Simulation summary

trigonal V<sub>2</sub>Nb<sub>3</sub>MoC<sub>4</sub> [No. 156] by PET-OMat-S (machine-learned potential) => E<sub>form</sub> -0.23 eV per atom
spinel Si<sub>3</sub>N<sub>4</sub>, [110] axis strained uniaxially by -1.6% by r²SCAN0 => calculated minimum vertical band gap 5.787 eV; vs observed: unstrained Si3N4 (c (cubic), Fd-3m): band gap 4.8 eV
trigonal SnMo<sub>3</sub>SSe<sub>7</sub> [No. 156] by HSE06 => density of states N(E) averaged over approximately E<sub>F</sub> ± 0.4 eV 0.171 states/eV per atom
Sc3Ag3VTe8 [R-3m] by HISS (remark: doubtful) => atomic volume 27.6 Å³ per atom